Simulation summary

## HfTi2NbN4 (C2/m, monoclinic), (010) surface plane, 4.6-Å-thick slab
r2SCAN+SOC results
remark: doubtful: it includes the strain energy of another functional's geometry
surface energy: 2.9 J m-2

## NaCr2S4 (P2/m, monoclinic), (110) surface plane, 11.9-Å-thick slab
PET-OMat-S (machine-learned potential) results
surface energy: 0.4 J m-2

## rock-salt HfN (Fm-3m, cubic), (001) surface plane, 13.5-Å-thick slab
PBEsol results
surface energy: 1.7 J m-2

## TiCrO4 (Cmmm), (010) surface, 6.5 Å film
PET-OMat-S (machine-learned potential) results
surface energy: 0.4 J m-2

## Rb2SnF6 (P-3m1), (10-10) surface, 16.1 Å film
PET-MAD-S 1.6 (machine-learned potential) results
surface energy: 0.2 J m-2

## beta-Co, (110) surface plane, 4.9-Å-thick slab
EAM (force field) results
surface energy: 2.3 J m-2
experiment: Co (Fm-3m): mean surface energy 1.95 J/m² (solid-vapour, near melting point)

## fcc Li, (001) surface plane, 6.5-Å-thick slab
MEAM (force field) results
surface energy: 0.4 J m-2

## rock-salt SnAs (Fm-3m, cubic), (001) surface plane, 17.1-Å-thick slab
PBEsol results
remark: doubtful
surface energy: 0.5 J m-2

## α-quartz GeO2, (0001) surface plane, 9.5-Å-thick slab
WC results
remark: doubtful: it includes the strain energy of another functional's geometry
surface energy: 0.6 J m-2

## TaGe2 (P6222), (0001) surface, 4.5 Å film
AM05 results
remark: doubtful: it includes the strain energy of another functional's geometry
surface energy: 1.9 J m-2

## hcp Hf (P63/mmc, hexagonal), (10-10) surface plane, 16.6-Å-thick slab
r2SCAN results
remark: doubtful: it includes the strain energy of another functional's geometry
surface energy: 2.1 J m-2

## CoNi2Si6 (Immm, orthorhombic), (001) surface plane, 11.4-Å-thick slab
MACE-MPA-0 (machine-learned potential) results
surface energy: 1.3 J m-2

## CdSnTe2 (R-3m, rhombohedral), (11-20) surface plane, 4.4-Å-thick slab
WC results
remark: doubtful: it includes the strain energy of another functional's geometry
surface energy: 0.2 J m-2

## Hg2ZnTe3 (Imm2, orthorhombic), (010) surface plane, 13.8-Å-thick slab
PET-OMat-S (machine-learned potential) results
surface energy: 0.1 J m-2

## tetragonal LaOCl (P4/nmm), (100) surface, 6.2 Å film
WC results
remark: doubtful: it includes the strain energy of another functional's geometry
surface energy: 0.9 J m-2

## wilkmanite (Ni3Se4), (110) surface plane, 10.4-Å-thick slab
PBEsol results
remark: doubtful: it includes the strain energy of another functional's geometry
surface energy: 0.7 J m-2

## AlBN2 (P3m1, trigonal), (11-20) surface plane, 5.7-Å-thick slab
PET-OMAD-S (machine-learned potential) results
surface energy: 0.8 J m-2

## AlN (F-43m), (110) surface, 7.8 Å film
PET-OMAD-S+D3(BJ) (machine-learned potential) results
surface energy: 2.8 J m-2

## CdZnAsI (R3m, rhombohedral), (11-20) surface plane, 4.4-Å-thick slab
PBE results
remark: doubtful: it includes the strain energy of another functional's geometry
surface energy: 0.1 J m-2

## KSbS2 (C2/c, monoclinic), (001) surface plane, 14.8-Å-thick slab
PBE results
surface energy: 0.1 J m-2

## Mo3Al (Immm, orthorhombic), (010) surface plane, 4.4-Å-thick slab
LDA results
remark: doubtful: it includes the strain energy of another functional's geometry
surface energy: 2.7 J m-2

## CdHgTe2 (P3m1, trigonal), (11-20) surface plane, 9.2-Å-thick slab
PBEsol results
surface energy: 0.2 J m-2

## HgCd2S2Se (P3m1, trigonal), (11-20) surface plane, 8.5-Å-thick slab
r2SCAN results
remark: doubtful: it includes the strain energy of another functional's geometry
surface energy: 0.3 J m-2

## Al2GaP2As (Imm2, orthorhombic), (010) surface plane, 5.9-Å-thick slab
RPBE+D3 results
remark: doubtful: it includes the strain energy of another functional's geometry
surface energy: 1.0 J m-2

## L10 CoNi (P4/mmm), (110) surface, 8.6 Å film
PBEsol results
surface energy: 2.8 J m-2

## Ti2N2O (Cmc21), (010) surface, 9.0 Å film
MACE-MPA-0+D3(BJ) (machine-learned potential) results
surface energy: 1.5 J m-2

## TaW (Cmm2, orthorhombic), (010) surface plane, 9.2-Å-thick slab
PET-MAD-S 1.6 (machine-learned potential) results
surface energy: 3.0 J m-2

## MgZnSe2 (R3m, rhombohedral), (11-20) surface plane, 10.2-Å-thick slab
PBEsol results
surface energy: 0.4 J m-2

## hexagonal MoP, (11-20) surface plane, 6.4-Å-thick slab
SevenNet-l3i5 (machine-learned potential) results
surface energy: 1.7 J m-2

## Ag2PdO2 (Immm, orthorhombic), (010) surface plane, 9.1-Å-thick slab
LAK results
remark: doubtful: it includes the strain energy of another functional's geometry
surface energy: 0.8 J m-2

## NbV (Cmmm), (010) surface, 18.6 Å film
PBEsol results
remark: doubtful: it includes the strain energy of another functional's geometry
surface energy: 2.5 J m-2

## fcc Ti, (001) surface plane, 6.2-Å-thick slab
LDA results
surface energy: 1.9 J m-2
experiment: Ti (phase not stated): mean surface energy 1.7 J/m² (high temperature, printed temperature unit doubtful)